Computed values

Calculations on a vacancy of N next to interstitial H in beta-Si3N4 (P63/m) (charge +1, spin 1/2, on the N site with 3 Si at a mean 1.73 Å, about Cs symmetry, nucleus: N with 3 Si at 1.69 to 1.74 Å, 3.16 Å from the atom with the most spin) with HSE06 (remark: this charge is never the stable one) yield a ¹⁴N isotropic hyperfine coupling constant of 25.4 MHz, a ¹⁴N anisotropic hyperfine constant b (A∥ = a + 2b) of 4.04 MHz, a ¹⁴N nuclear quadrupole coupling constant of -2.08 MHz, an EFG asymmetry parameter η of 0.02, a Voronoi spin population of the atom of 0.081 electrons and a Ns↑ − Ns↓ in the atom's PAW sphere of 0.009 electrons.